Simulation summary

We ran RPBE//r2SCAN+rVV10 on the reaction OH(surface) + HBr(g) → Br(surface) + H2O(g) on hydroxylated (010) face of beta-Ga2O3, originally bearing 5.8 terminal and 5.8 bridging OH per square nanometer, of which 0.7 per square nanometer are replaced by bromine (1.37 nm² surface cell) (remark: not checked against measurements) and found that its mean reaction energy (from zero up to this coverage) is -0.61 eV.
We ran DFT (r2SCAN) on a Zn atom (bonded to 3 O; to 4 O without the defect; 1.77 Å from the defect) at an O vacancy (charge 0; the missing O was bonded to 1 Ga and 3 Zn; nearest metals Ga at 1.6 Å, Zn at 1.8 Å, Zn at 1.8 Å, Zn at 3.1 Å and Ga at 3.4 Å) in a-InGaZnO4 (cooling rate 3 K/ps) (remark: such values missed their lab check; a learned potential made the glass) and found that its quadrupole coupling C_Q of ⁶⁷Zn is 20.6 MHz and its field-gradient asymmetry η is 0.14.
When CH2 adsorbed on Ru(0001), with a quarter layer of O in hcp hollows (2×2) (coverage 0.99 per nm², intact) is calculated with vdW-DF2 (remark: not checked against measurements), the adsorption energy (negative if bound) is -3.50 eV.
When boron on the beryllium site in wurtzite BeO (defect charge -1, B in a relaxed off-site position, scattering by free carriers excluded, 1e20 defects per cm³, mean over crystal directions) is calculated with r2SCAN + T-matrix and Boltzmann transport (remark: this method missed its lab check on dopants that give free carriers; the defect's scattering is probably a little low), the lattice thermal conductivity at 200 K is 174 W/(m K), the lattice thermal conductivity at 400 K is 113 W/(m K) and the lattice thermal conductivity at 600 K is 84.0 W/(m K).
We ran HISS on nitrogen substituting for oxygen in amorphous gallium zinc oxide with Ga:Zn = 2:1 (site: O, original bonds: O–Ga 1.84 Å, O–Ga 1.88 Å, O–Zn 1.96 Å) (remark: a learned potential made the glass; not checked against measurements, and a related check on crystals missed; a single hole may be bound too weakly; one site in one model) and found that its effective correlation energy U is 0.03 eV.
We ran r2SCAN-D4/SMD//B3LYP-D4 on the cleavage of the Si–O bond of the borosilicate glass model cluster SiF3-OB(OH)3⁻ by aqueous H3PO4 (3 additional explicit water molecules, 1 M etchant, associative mechanism) (remark: this method missed its lab check) and found that its Gibbs energy of the reactant complex relative to the separated reactants (25 °C) is -14.3 kJ/mol, its Gibbs energy of the first transition state relative to the separated reactants (Si-O forms, 25 °C) is 5.2 kJ/mol, its Gibbs energy of the first intermediate relative to the separated reactants (adduct, 25 °C) is -6.6 kJ/mol, its Gibbs energy of the second transition state relative to the separated reactants (H transfer, 25 °C) is 10.2 kJ/mol, its Gibbs energy of the second intermediate relative to the separated reactants (adduct, 25 °C) is 2.6 kJ/mol and its Gibbs energy of the third transition state relative to the separated reactants (Si-O forms, 25 °C) is 11.4 kJ/mol.
We ran rev-vdW-DF2 on the reaction CH2CHC(O)CHCCHC* → CH2CHCO* + CHCCHC* on Rh(111) and found that its C-C distance in the transition state (breaking bond) is 1.97 Å, its magnitude of the transition state's imaginary frequency (rigid slab) is 551 cm-1, its net Bader charge on the adsorbate in the transition state is -0.94 e and its zero-point correction to the forward barrier is -0.12 eV.
We ran HISS on an O vacancy near the interface of Si4O5N2 on Si(001) (4.8 Å into the amorphous Si4O5N2 from interface 2, at a site bonded to 2 Si, Fermi level at the VBM of Si, against O2 molecules) (remark: one site in one model; probably a metastable form; not checked against measurements) and found that its formation energy (charge +1) is 7.43 eV.
We ran PBEsol ΔSCF on r2SCAN+rVV10 geometries on an Al atom (in C4H10Al; bonded to 2 C, and to 2 Si of the surface) of reacted AlEt3 (split into C4H10Al (on Si) and C2H5 (on Si)) on bare Si(100) in the p(2×2) buckled-dimer reconstruction (at a coverage of 0.85/nm²) (remark: its lab check passed, but had no case like this; its calibration, in a metal, may not carry over; other products may be lower) and found that its core-level Al 2p3/2 binding energy (from the vacuum level of the adsorbate-free surface, calibrated to one measured line) is 77.15 eV.
When an In atom (bonded to 6 O; 2.72 Å from the defect) at interstitial H (charge +1; as a hydroxyl; nearest metals Zn at 2.5 Å, In at 2.7 Å, Ga at 2.8 Å, Ga at 3.0 Å and In at 3.1 Å) in amorphous In-Ga-Zn-O (In:Ga:Zn = 3:1:2) is calculated with LAK on r2SCAN geometries (remark: such values missed their lab check, which had only other elements; a learned potential made the glass; the structure isn't a minimum in HSE06), the quadrupole coupling C_Q of ¹¹⁵In is 158 MHz.
We ran RPBE ΔSCF on r2SCAN+rVV10 geometries on a surface Mo atom (bonded to 10 Mo, and to 2 F and W of the adsorbate; 0.1 Å below the adsorbate-free surface's top heavy atom) beside intact adsorbed WF6 on bare Mo(110) (coverage 0.89 per nm²) (remark: its lab check passed, but had no case like this; partly dissociated, with a bond stretched by over 18%; at best metastable, as a reacted form is lower) and found that its core-level Mo 3d5/2 binding energy (from the Fermi level, calibrated to one measured line) is 227.88 eV and its core-level Mo 3d5/2 binding-energy shift (relative to the substrate's own line) is -0.02 eV.
When the aqueous oxidation of the Ga-P bond of Ga(OH)2(H2O)-PH2 (a cluster model of GaP) by HO2⁻ (3 further explicit waters, etchant at 1 mol/L, multistep oxidation) is calculated with LC-ωPBE-D3(BJ)/SMD//B3LYP-D4 (remark: this method missed its lab check; the change with temperature is unreliable; B3LYP-D4 and ωB97M-V disagree, so the saddle may be misplaced; the metal has fewer neighbors than in many solids, so may react far more easily than its film; the metal may hold too few waters; ωB97M-V's barriers on metals are below measured ones), the log10 of the Eyring rate per bond in s⁻¹ (80 °C, 1 mol/L of etchant) is -5.3.